DFT results

1. Ti diffusion along the Σ3 (112)[1-10] symmetric tilt grain boundary in fcc Al: GGA-PBEsol (remark: the same calculation in r2SCAN missed its lab check) energy of substitutional Ti relative to the lowest-energy Ti configuration there 0.00 eV, substitutional titanium–aluminum vacancy pair energy relative to the most stable titanium state there 0.49 eV, energy of the Ti interstitial/interstitialcy relative to the lowest-energy Ti configuration there 0.72 eV
2. Ti diffusion along the coincidence interface of Ir(111) with O-terminated α-quartz SiO2(0001), matched at 13:4 surface cells, rotated by 13.9°, SiO2 strained by -0.4% and -0.4%: GGA-PBEsol (remark: the same calculation in r2SCAN missed its lab check; an idealized interface) energy of substitutional Ti relative to the lowest-energy Ti configuration there 0.66 eV, substitutional titanium–iridium vacancy pair energy relative to the most stable titanium state there 0.85 eV, energy of the Ti interstitial/interstitialcy relative to the lowest-energy Ti configuration there 0.00 eV
3. diffusion of titanium along the Σ5 (310)[001] symmetrical tilt grain boundary in body-centered cubic tungsten: r²SCAN (remark: this method missed its lab check) energy of substitutional Ti relative to the lowest-energy Ti configuration there 0.00 eV, substitutional titanium–tungsten vacancy pair energy relative to the most stable titanium state there 2.01 eV, energy of the Ti interstitial/interstitialcy relative to the lowest-energy Ti configuration there 3.00 eV